Simulation summary

crystal  space group  functional  bulk modulus K [GPa]
SrAl2Se4  P4/nbm  DFT-PBEsol  34
Ba2Nb2O7  C2/m  BEEF-vdW  47
La6As2SbBi3  C2/m  DFT-PBEsol  59
Sn3Pb3Si2  P3m1  DFT-PBEsol  42